Simulation summary

At the r2SCAN+rVV10 level, Ca₃Cu₂ (Cmc2₁, No. 36) shows a Fermi-level DOS projected onto Ca 3d orbitals (per eV per Ca atom) of 0.55 and a Fermi-level DOS projected onto Cu 3d orbitals (per eV per Cu atom) of 0.056.
At the r2SCAN+rVV10 level, Y₄GeAsTe₂ (P2/m, No. 10) shows a Fermi-level DOS projected onto Te 5p orbitals (per eV per Te atom) of 0.061.
At the DFT (r2SCAN) level, LaCo₄Ga₈ (I4/mmm, No. 139) shows a Fermi-level DOS projected onto La 5d orbitals (per eV per La atom) of 0.58, a Fermi-level DOS projected onto La 4f orbitals (per eV per La atom) of 0.097, a Fermi-level DOS projected onto Co 3d orbitals (per eV per Co atom) of 0.96, a Fermi-level DOS projected onto Ga 4s orbitals (per eV per Ga atom) of 0.050 and a Fermi-level DOS projected onto Ga 4p orbitals (per eV per Ga atom) of 0.19.
According to DFT (r2SCAN), Ni₉RuAl₂ (P4/mmm, No. 123) has a Fermi-level DOS projected onto Ni 3d orbitals (per eV per Ni atom) of 0.78, a Fermi-level DOS projected onto Ru 4d orbitals (per eV per Ru atom) of 0.58 and a Fermi-level DOS projected onto Al 3p orbitals (per eV per Al atom) of 0.17.
According to DFT (r2SCAN), CaZr₂N₃ (Immm, No. 71) has a Fermi-level DOS projected onto Ca 3d orbitals (per eV per Ca atom) of 0.67, a Fermi-level DOS projected onto Zr 4d orbitals (per eV per Zr atom) of 0.87 and a Fermi-level DOS projected onto N 2p orbitals (per eV per N atom) of 0.066.
At the DFT (r2SCAN) level, Ti6IrAu (Pm-3) shows a Fermi-level DOS projected onto Ti 3d orbitals (per eV per Ti atom) of 0.77, a Fermi-level DOS projected onto Ir 5d orbitals (per eV per Ir atom) of 0.25 and a Fermi-level DOS projected onto Au 5d orbitals (per eV per Au atom) of 0.086.
According to r2SCAN+rVV10, Y6GeAs2Te3 (C2/m) has a Fermi-level DOS projected onto Te 5p orbitals (per eV per Te atom) of 0.076.
According to DFT (r2SCAN), LaCoNi (P-6m2) has a Fermi-level DOS projected onto La 5d orbitals (per eV per La atom) of 0.14, a Fermi-level DOS projected onto La 4f orbitals (per eV per La atom) of 0.014, a Fermi-level DOS projected onto Co 3d orbitals (per eV per Co atom) of 0.12 and a Fermi-level DOS projected onto Ni 3d orbitals (per eV per Ni atom) of 0.083.
According to DFT (r2SCAN), V₅CoIr₄ (P4/mmm, No. 123) has a Fermi-level DOS projected onto V 3d orbitals (per eV per V atom) of 1.27, a Fermi-level DOS projected onto Co 3d orbitals (per eV per Co atom) of 0.41 and a Fermi-level DOS projected onto Ir 5d orbitals (per eV per Ir atom) of 0.37.
At the DFT (r2SCAN) level, Zr₂Pd₂AgAuIn₂ (P-4m2, No. 115) shows a Fermi-level DOS projected onto Zr 4d orbitals (per eV per Zr atom) of 0.84, a Fermi-level DOS projected onto Pd 4d orbitals (per eV per Pd atom) of 0.19, a Fermi-level DOS projected onto Ag 4d orbitals (per eV per Ag atom) of 0.063, a Fermi-level DOS projected onto Au 5d orbitals (per eV per Au atom) of 0.13, a Fermi-level DOS projected onto In 5s orbitals (per eV per In atom) of 0.019 and a Fermi-level DOS projected onto In 5p orbitals (per eV per In atom) of 0.28.
According to DFT (r2SCAN), Ta3B2P (P63/mmc) has a Fermi-level DOS projected onto Ta 5d orbitals (per eV per Ta atom) of 0.28, a Fermi-level DOS projected onto B 2p orbitals (per eV per B atom) of 0.081 and a Fermi-level DOS projected onto P 3p orbitals (per eV per P atom) of 0.082.
According to DFT (r2SCAN), Sc4CoZn (C2/c) has a Fermi-level DOS projected onto Sc 3d orbitals (per eV per Sc atom) of 0.77, a Fermi-level DOS projected onto Co 3d orbitals (per eV per Co atom) of 0.30 and a Fermi-level DOS projected onto Zn 3d orbitals (per eV per Zn atom) of 0.012.
At the DFT (r2SCAN) level, Ca₅Ni₁₇Ge₈ (Amm2, No. 38) shows a Fermi-level DOS projected onto Ca 3d orbitals (per eV per Ca atom) of 0.22, a Fermi-level DOS projected onto Ni 3d orbitals (per eV per Ni atom) of 0.57, a Fermi-level DOS projected onto Ge 4s orbitals (per eV per Ge atom) of 0.029 and a Fermi-level DOS projected onto Ge 4p orbitals (per eV per Ge atom) of 0.41.
At the DFT (r2SCAN) level, Hf₆CrTe₂ (P-62m, No. 189) shows a Fermi-level DOS projected onto Hf 5d orbitals (per eV per Hf atom) of 0.64, a Fermi-level DOS projected onto Cr 3d orbitals (per eV per Cr atom) of 0.72, a Fermi-level DOS projected onto Te 5s orbitals (per eV per Te atom) of 0.009 and a Fermi-level DOS projected onto Te 5p orbitals (per eV per Te atom) of 0.048.
According to DFT (r2SCAN), MnCuAu₂ (P4/mmm, No. 123) has a Fermi-level DOS projected onto Mn 3d orbitals (per eV per Mn atom) of 0.25, a Fermi-level DOS projected onto Cu 3d orbitals (per eV per Cu atom) of 0.079 and a Fermi-level DOS projected onto Au 5d orbitals (per eV per Au atom) of 0.068.
According to DFT (r2SCAN), Zr₉Cu₂P₄ (P4/mbm, No. 127) has a Fermi-level DOS projected onto Zr 4d orbitals (per eV per Zr atom) of 1.07, a Fermi-level DOS projected onto Cu 3d orbitals (per eV per Cu atom) of 0.19 and a Fermi-level DOS projected onto P 3p orbitals (per eV per P atom) of 0.090.
At the r2SCAN+rVV10 level, CeIrI (P-3m1, No. 164) shows a Fermi-level DOS projected onto Ce 5d orbitals (per eV per Ce atom) of 0.10, a Fermi-level DOS projected onto Ce 4f orbitals (per eV per Ce atom) of 0.80, a Fermi-level DOS projected onto Ir 5d orbitals (per eV per Ir atom) of 0.15 and a Fermi-level DOS projected onto I 5p orbitals (per eV per I atom) of 0.026.
At the r2SCAN+U level, Ba₂NiPdO₅ (Cmc2₁, No. 36) shows a Fermi-level DOS projected onto Ba 5d orbitals (per eV per Ba atom) of 0.019, a Fermi-level DOS projected onto Ni 3d orbitals (per eV per Ni atom) of 0.22, a Fermi-level DOS projected onto Pd 4d orbitals (per eV per Pd atom) of 0.32 and a Fermi-level DOS projected onto O 2p orbitals (per eV per O atom) of 0.14.
According to r2SCAN+rVV10, Bi₂InTe₄ (R-3m, No. 166) has a Fermi-level DOS projected onto Bi 6s orbitals (per eV per Bi atom) of 0.038, a Fermi-level DOS projected onto Bi 6p orbitals (per eV per Bi atom) of 0.22, a Fermi-level DOS projected onto In 5s orbitals (per eV per In atom) of 0.84, a Fermi-level DOS projected onto In 5p orbitals (per eV per In atom) of 0.027, a Fermi-level DOS projected onto Te 5s orbitals (per eV per Te atom) of 0.012 and a Fermi-level DOS projected onto Te 5p orbitals (per eV per Te atom) of 0.43.
At the DFT (r2SCAN) level, Hf₂TaGa₂ (P4/mbm, No. 127) shows a Fermi-level DOS projected onto Hf 5d orbitals (per eV per Hf atom) of 0.71, a Fermi-level DOS projected onto Ta 5d orbitals (per eV per Ta atom) of 1.32, a Fermi-level DOS projected onto Ga 4s orbitals (per eV per Ga atom) of 0.005 and a Fermi-level DOS projected onto Ga 4p orbitals (per eV per Ga atom) of 0.13.
At the DFT (r2SCAN) level, Ti₅Sn₂N₃ (R-3m, No. 166) shows a Fermi-level DOS projected onto Ti 3d orbitals (per eV per Ti atom) of 1.10, a Fermi-level DOS projected onto Sn 5s orbitals (per eV per Sn atom) of 0.050, a Fermi-level DOS projected onto Sn 5p orbitals (per eV per Sn atom) of 0.19 and a Fermi-level DOS projected onto N 2p orbitals (per eV per N atom) of 0.15.
According to DFT (r2SCAN), La6Ru3Te (P21/m) has a Fermi-level DOS projected onto La 5d orbitals (per eV per La atom) of 0.53, a Fermi-level DOS projected onto La 4f orbitals (per eV per La atom) of 0.036, a Fermi-level DOS projected onto Ru 4d orbitals (per eV per Ru atom) of 0.16, a Fermi-level DOS projected onto Te 5s orbitals (per eV per Te atom) of 0.007 and a Fermi-level DOS projected onto Te 5p orbitals (per eV per Te atom) of 0.078.
At the DFT (r2SCAN) level, Zn₁₃Al₃ (Amm2, No. 38) shows a Fermi-level DOS projected onto Zn 3d orbitals (per eV per Zn atom) of 0.009 and a Fermi-level DOS projected onto Al 3p orbitals (per eV per Al atom) of 0.25.
According to DFT (r2SCAN), Ti₂PdPt₅ (Pbam, No. 55) has a Fermi-level DOS projected onto Ti 3d orbitals (per eV per Ti atom) of 0.49, a Fermi-level DOS projected onto Pd 4d orbitals (per eV per Pd atom) of 0.066 and a Fermi-level DOS projected onto Pt 5d orbitals (per eV per Pt atom) of 0.083.
At the DFT (r2SCAN) level, Y₄PtAu₃ (Pmm2, No. 25) shows a Fermi-level DOS projected onto Y 4d orbitals (per eV per Y atom) of 0.89, a Fermi-level DOS projected onto Pt 5d orbitals (per eV per Pt atom) of 0.087 and a Fermi-level DOS projected onto Au 5d orbitals (per eV per Au atom) of 0.044.
At the DFT (r2SCAN) level, Pt₂Cu₅Au₂ (C2/m, No. 12) shows a Fermi-level DOS projected onto Pt 5d orbitals (per eV per Pt atom) of 0.40, a Fermi-level DOS projected onto Cu 3d orbitals (per eV per Cu atom) of 0.15 and a Fermi-level DOS projected onto Au 5d orbitals (per eV per Au atom) of 0.12.
At the DFT (r2SCAN) level, MgZrNi2 (P4/mmm) shows a Fermi-level DOS projected onto Zr 4d orbitals (per eV per Zr atom) of 0.75 and a Fermi-level DOS projected onto Ni 3d orbitals (per eV per Ni atom) of 0.53.
According to r2SCAN+U, Mn3AsO8 (P63mc) has a Fermi-level DOS projected onto Mn 3d orbitals (per eV per Mn atom) of 0.40, a Fermi-level DOS projected onto As 4s orbitals (per eV per As atom) of 0.016, a Fermi-level DOS projected onto As 4p orbitals (per eV per As atom) of 0.045 and a Fermi-level DOS projected onto O 2p orbitals (per eV per O atom) of 0.15.
At the DFT (r2SCAN) level, Y2ScAlO (P4/mmm) shows a Fermi-level DOS projected onto Y 4d orbitals (per eV per Y atom) of 1.00, a Fermi-level DOS projected onto Sc 3d orbitals (per eV per Sc atom) of 1.09, a Fermi-level DOS projected onto Al 3p orbitals (per eV per Al atom) of 0.10 and a Fermi-level DOS projected onto O 2p orbitals (per eV per O atom) of 0.060.
According to DFT (r2SCAN), Ag₁₄AuAl (Amm2, No. 38) has a Fermi-level DOS projected onto Ag 4d orbitals (per eV per Ag atom) of 0.038, a Fermi-level DOS projected onto Au 5d orbitals (per eV per Au atom) of 0.067 and a Fermi-level DOS projected onto Al 3p orbitals (per eV per Al atom) of 0.51.
According to DFT (r2SCAN), YMn₁₀Fe₂ (C222₁, No. 20) has a Fermi-level DOS projected onto Y 4d orbitals (per eV per Y atom) of 0.54, a Fermi-level DOS projected onto Mn 3d orbitals (per eV per Mn atom) of 0.40 and a Fermi-level DOS projected onto Fe 3d orbitals (per eV per Fe atom) of 0.53.
At the DFT (r2SCAN) level, La₃Zn₉Ga₂ (Immm, No. 71) shows a Fermi-level DOS projected onto La 5d orbitals (per eV per La atom) of 1.15, a Fermi-level DOS projected onto La 4f orbitals (per eV per La atom) of 0.11, a Fermi-level DOS projected onto Zn 3d orbitals (per eV per Zn atom) of 0.012, a Fermi-level DOS projected onto Ga 4s orbitals (per eV per Ga atom) of 0.046 and a Fermi-level DOS projected onto Ga 4p orbitals (per eV per Ga atom) of 0.53.